ωB97M-V//r2SCAN+rVV10 predicts that the reaction Ge-H* + ZnEt2 → Ge-ZnEt* + C2H6 (ligand exchange on a hydrogen-ended surface) on Ge(111) with one H atom bonded to every first-layer Ge atom (A = 1.25 nm² per surface cell) (remark: not checked against measurements) has a precursor-state adsorption energy before reaction (negative = bound) of -0.45 eV, a ΔE_rxn from the separated reactants to the separated products of -1.24 eV, a reaction energy excluding product desorption (separated reactants to adsorbed products) of -1.49 eV and a ΔE_des of the gaseous product of 0.25 eV.
hybrid DFT (HSE06) predicts that an O atom (bonded to 2 Si at 1.65 to 1.66 Å with an angle of 142°; 2.1 Å from the defect's centre; 0.1 Å into the Si0.75Ge0.25 from the Si0.75Ge0.25/SiO2 interface at the channel's upper face) at a Si dangling bond (backed by one Ge, one O and one Si) with added F (charge 0; 0.2 Å into the Si0.75Ge0.25 from the Si0.75Ge0.25/SiO2 interface at the channel's upper face) in a stack of HfO2/SiO2 on Si0.75Ge0.25(001) pseudomorphically strained to Si (remark: one small model of the interface; the alloy is an ordered stand-in) has an IAO atomic charge of oxygen in the electronic ground state of -0.89 e.
r2SCAN on r2SCAN+rVV10 geometries gives a Si atom (in SiH3; bonded to 3 H, and to O of the surface) of the adsorbed product of the step O-H* + SiH3(NiPr2) → O-SiH3* + HNiPr2 on α-quartz SiO2(0001) with a geminal silanol surface concentration of 9.7 × 10¹⁴ cm⁻² (0.70 nm⁻² coverage) (remark: the product may have lower forms) a ground-state Bader charge of Si of 2.79 e, a Bader charge on Si in the core-hole state, including the charge of the hole of 2.18 e and a number of electrons gained by the adsorbate on core-hole formation from Bader analysis, which overestimates the charge transfer of 0.24.
r2SCAN+rVV10 gives the band of the bend of CH bonded to two C and Co (mixed with the bend of CH bonded to two C; the highest in wavenumber of 3 such; 2 modes per cell) at the reacting site after the step aniline → NHPh* + H* (aniline dissociates at a bond to H) on bare Co(0001) (0.8 nm² cell) (remark: such values missed their lab check in r2SCAN+rVV10; the product may have lower forms) a min. harmonic freq. in the band of 1380 1/cm and a maximum harmonic wavenumber among the band's modes of 1408 1/cm.
r2SCAN+rVV10 predicts that wurtzite AlN with 16.7% Zn and 16.7% Si on the cation sublattice ((0001) epitaxial film, biaxial strain of -2%, alloy modelled by one Al32Zn8Si8N48 SQS, spatially uniform P reversal passing through hexagonal BN-like layers) (remark: not checked against measurements) has a switching barrier E_b of 633.4 meV per formula unit, a ΔE between final and initial polarization states, E_final − E_initial, with dopants kept on their original sites of 0.2 meV per formula unit and a ferroelectric polarization P_s along c, half of the total reversal 2P_s of 147.4 μC/cm².
r2SCAN+rVV10//rev-vdW-DF2 predicts that Ir(C5H5)(cyclo[CH2CH2CHCHCH2CHCHCH]) on Ir(100) (remark: the same calculation in rev-vdW-DF2 missed its lab check; an adsorbate's ring lies on the surface, and has nearly left its metal) has a formation energy referenced to solid Ir and gas-phase CH4 and H2 of 10.81 eV.
DFT (r2SCAN) predicts that Si in an interstitial position (Si_i) in Al3InP4 (P-43m, #215) (alloy with an ordered atomic arrangement) (remark: the guest may have taken a host atom's site) has a Bader charge of the Si atom in charge state +4 of 1.97 e and a Bader charge of the Si atom in charge state 0 of -0.89 e.
r2SCAN+rVV10 gives the band of the Hf-O stretch of OH bonded to two Hf (one mode per cell) at the reacting site after the step O-H* + MoO2Cl2 → O-MoO2Cl* + HCl on amorphous HfO2 surface model (OH coverage = 6.7 nm⁻²) (in-plane cell area of 1.2 nm²) (remark: one small patch, and a learned potential made the glass; the product may have lower forms) an average interatomic distance in the bonds that stretch of 2.121 Å and a longitudinal Cartesian force constant between the bonded atoms of 7.0 eV/Å².
DFT (r2SCAN) predicts that C on Si's site next to O on C's site in 3C-SiC (F-43m) (3C polytype, charge +1, C3v symmetry, atom: the defect's O, with 3 Si as neighbours) has a highest single-atom vibrational wavenumber with all other atoms frozen of 502 1/cm, a middle principal Einstein frequency of the atom with the rest of the lattice held fixed of 499 1/cm and a single-atom vibrational frequency in the softest direction with all other atoms frozen of 423 1/cm.
DFT (r2SCAN) gives an O atom (bonded to 3 Ga; 2.52 Å from the defect) at an O vacancy holding one H (charge -1; as H on metal; the missing O was bonded to 3 Ga; nearest metals Ga at 1.9 Å, Ga at 2.0 Å, Ga at 2.5 Å, Ga at 2.9 Å and Zn at 3.0 Å) in amorphous Ga-Zn oxide (Ga:Zn = 5:1) (remark: not checked against measurements; a learned potential made the glass; metals trap two of the electrons; includes a lasting rearrangement of the glass; without the cell's charged background, about 0.2 eV higher per unit of positive charge; with the core hole its sign may differ) an initial-state oxygen 1s core-electron binding energy minus its mean value in the film without defects of -0.04 eV and an initial-state O 1s core-level binding energy shift relative to the same atom in the defect-free structure of -0.25 eV.
ωB97M-V/SMD//B3LYP-D4 predicts that the aqueous cleavage of the Si-O bond of Si(OSiH3)2(CH3)-OSiH3 (a cluster model of a low-k organosilicate) by water (helped by acetic acid) (plus 3 explicit H2O, etchant conc. 1 M, proceeding associatively) (remark: this method missed its lab check; the change with temperature is unreliable) has a Gibbs energy of activation at 80 °C taken as the largest increase from the reactants or any preceding minimum of 108.7 kJ/mol and a log10 of the Eyring rate constant per bond (s⁻¹) at 80 °C and 1 M etchant of -3.2.
harmonic transition-state theory on RPBE//rev-vdW-DF2 gives the reaction TiCl* → Ti* + Cl* on Al-terminated Al3Ti(110) precovered with 5.7 Al(CH3) per nm² (1.4 nm² cell) (remark: the layer rearranges into a lower form than its reference; an adsorbed state may be short-lived; the layer has a lower arrangement that the search missed; the search may have missed a lower arrangement of the layer; no saddle, and the path may rise further) a log10 of the reverse rate coefficient in s⁻¹ per surface site at 300 °C, for unit coverages of the reacting species of 6.9.